Simulation summary

- GaInMgTe4 (space group I-4): MACE-MPA-0 (machine-learned potential) (remark: without LO-TO splitting) highest zone-center phonon frequency 235 cm-1
- Pt3RhRuLa (space group Imma): AM05 calculated band gap 0.00 eV
- NiPt2Fe3Mn2 (space group Pmm2): r2SCAN+rVV10 (remark: not the ground state; doubtful: it includes the strain energy of another functional's geometry) formation energy -0.26 eV/atom
- Li4Cu5 (space group I4/mmm): r2SCAN density 5.116 g/cm³, mean distance to the nearest neighbour 2.499 Å, lattice constant a 7.833 Å, lattice constant c 3.655 Å, mean distance from the Cu site to its 12 nearest neighbours 2.574 Å
- ordered LaRhSi0.5Ge0.5N (space group Imma), pressurized to 5 GPa: r2SCAN lattice constant a 5.595 Å, lattice constant b 5.607 Å, lattice constant c 16.68 Å, density 7.774 g/cm³, mean distance to the nearest neighbour 2.087 Å, shortest distance from Si to its first shell of neighbours 1.756 Å
- Sn2AlNi9 (space group I4/mmm), I4/mmm site ordering, fraction of unlike pairs = 67%: PBEsol density of states within about 0.4 eV of the Fermi level 0.978 states/eV per atom, spin polarisation near the Fermi level -5.98 %, largest spin moment on one atom 0.069 μB, energy relative to the P4/mmm order 9.077 meV/atom
- N3Cl (space group Cmc21), at 4 GPa: r2SCAN+D3(BJ) volume 13.7 Å³/atom
- MoRh (space group P4/mmm): LAK calculated band gap 0.00 eV; vs experimental value: MoRh (phase not stated): band gap = 0 eV (a metal, no gap)
- ZnCd5S2Te4 (space group P3m1): HSE06 volume 30.8 Å³/atom
- In2WOF5 (space group I4mm), pressurized to 12 GPa: PBEsol volume 13.4 Å³/atom
- ordered PdPtSi0.75Ge0.25 (space group I4mm): HISS calculated band gap 0.00 eV
- orthorhombic AlYO3, (100) in-plane biaxial strain of +3%, no out-of-plane cell relaxation: LMBJ calculated band gap 6.58 eV
- CaRb2Se2O8 (space group R-3m): PBEsol elastic constant C33 78.87 GPa, elastic constant C44 19.33 GPa, Poisson's ratio (Hill average) 0.297, longitudinal speed of sound in a polycrystal 4.118 km/s, transverse speed of sound in a polycrystal 2.214 km/s, elastic Debye temperature 295.0 K
- ZrMgNa2SeS3 (space group C2/m), C2/m site ordering, fraction of unlike pairs = 50%: PBEsol formation energy -1.42 eV/atom
- InK2AsI6 (space group R3): revM06 calculated band gap 2.25 eV
- NbHfBa2O6 (space group Fm-3m), +1% (111) biaxial strain: r2SCAN volume 14.3 Å³/atom
- TaNb11 (space group Cmmm), pressurized to 6 GPa: HSE06 volume 17.3 Å³/atom
- Mo2W5Nb (space group P4/mmm): r2SCAN density 15.57 g/cm³, mean distance to the nearest neighbour 2.748 Å, lattice constant a 6.354 Å, lattice constant c 6.360 Å
- Hf2C (space group P-3m1): r2SCAN elastic Debye temperature 297.0 K
- CuCoRh4Ru2 (space group C222): MACE-MPA-0 (machine-learned potential) formation energy 0.12 eV/atom
- VZrHfTe6 (space group Cm): BEEF-vdW net magnetic moment 0.19 μB/atom
- CsBrF6 (space group R-3m): PBEsol (remark: doubtful) hole mass (harmonic mean over directions) 6.318 m_e
- VSr2S4 (space group I4/mmm): PBEsol volume 21.8 Å³/atom
- ZrYBa2O6 (space group C2/m), +1.5% (010) biaxial strain: r2SCAN calculated band gap 0.00 eV